With r2SCAN+rVV10, we obtain for the band of the umbrella of CH3 bonded to C (2 modes per cell) at the reacting site after the step O-SiMe3* + AlMe2(OiPr) → O-AlMe(OiPr)* + SiMe4 (earlier: SiMe3(NMe2) binds at O-H and loses NMe2 as HNMe2) on (101) surface of α-cristobalite SiO2 with 4.9 Q³ silanols/nm² (cell covering 1.6 square nanometres) (remark: such values missed their lab check in r2SCAN+rVV10; the product may have lower forms) an ω_harm (lowest mode of the band) of 1383 cm⁻¹, a highest harmonic frequency in the band of 1400 cm⁻¹, a harmonic wavenumber for polarization perpendicular to the surface of 1386 cm⁻¹ and a harmonic wavenumber for an electric field parallel to the surface of 1392 cm⁻¹.
With r2SCAN+rVV10, we obtain for the band of the rock of NH2 bonded to Si (2 modes per cell) at the reacting site after the step N-H* + Si(nPr)Cl3 → N-Si(nPr)Cl2* + HCl on β-Si3N4(0001) surface terminated with 6.0 NH2 and 6.0 NH per nm² (cell covering 1.5 square nanometres) (remark: such values missed their lab check in r2SCAN+rVV10; the product may have lower forms) an ω_harm (lowest mode of the band) of 875 cm⁻¹, a highest harmonic frequency in the band of 900 cm⁻¹, a harmonic wavenumber for polarization perpendicular to the surface of 899 cm⁻¹ and a harmonic wavenumber for an electric field parallel to the surface of 883 cm⁻¹.
Calculations on the band of the Si-H stretch of SiH bonded to three Si (2 modes per cell) at the reacting site before the step O-H* + O-MoO2Cl* → (O)2MoO2* + HCl (earlier: MoO2Cl2 binds at O-H and loses Cl as HCl) on Si(100)-(2×1), with one OH and one H on each dimer, and every OH on the same side of the row (1.2 nm² cell) with r2SCAN+rVV10 yield an ω_harm (lowest mode of the band) of 2153 cm⁻¹ and a highest harmonic frequency in the band of 2162 cm⁻¹.
With r2SCAN+rVV10, we obtain for the band of the umbrella of CH3 bonded to Si (3 modes per cell) at the reacting site before the step O-SiMe3* + TiCl4 → O-TiCl3* + SiMe3Cl (earlier: SiMe3(NMe2) binds at O-H and loses NMe2 as HNMe2) on hydroxylated α-Al2O3(0001), with 15.3 bridging OH per nm² (1.4 nm² cell) (remark: such values missed their lab check in r2SCAN+rVV10) an ω_harm (lowest mode of the band) of 1237 cm⁻¹, a highest harmonic frequency in the band of 1257 cm⁻¹, a harmonic wavenumber for polarization perpendicular to the surface of 1255 cm⁻¹ and a harmonic wavenumber for an electric field parallel to the surface of 1242 cm⁻¹.
Calculations on the band of the bend of OH bonded to two Hf (the higher in wavenumber of 2 such; 3 modes per cell) at the reacting site before the step O-H* + TaCl5 → O-TaCl4* + HCl on HfO2(-111) (monoclinic, hydroxylated, terminal OH 2.3/nm², bridging OH 2.3/nm²) (cell covering 1.3 square nanometres) with r2SCAN+rVV10 (remark: such values missed their lab check in r2SCAN+rVV10) yield an ω_harm (lowest mode of the band) of 1080 cm⁻¹ and a highest harmonic frequency in the band of 1089 cm⁻¹.
With r2SCAN+rVV10, we obtain for the band of the umbrella of CH3 bonded to Pt (the lower in wavenumber of 2 such; 2 modes per cell) at the reacting site after the step Pt(MeCp)Me3 → C9H15Pt* + H* (Pt(MeCp)Me3 dissociates at a C-H bond of the ring's methyl) on Ir(111) (clean) (cell covering 1.0 square nanometres) (remark: such values missed their lab check in r2SCAN+rVV10; the product may have lower forms) an ω_harm (lowest mode of the band) of 1228 cm⁻¹ and a highest harmonic frequency in the band of 1234 cm⁻¹.
With r2SCAN+rVV10, we obtain for the band of the umbrella of CH3 bonded to C (2 modes per cell) at the reacting site after the step AlMe2(OiPr) → AlMe(OiPr)* + Me* on Ru(0001) (clean) (cell covering 1.0 square nanometres) (remark: such values missed their lab check in r2SCAN+rVV10; the product may have lower forms) an ω_harm (lowest mode of the band) of 1373 cm⁻¹ and a highest harmonic frequency in the band of 1391 cm⁻¹.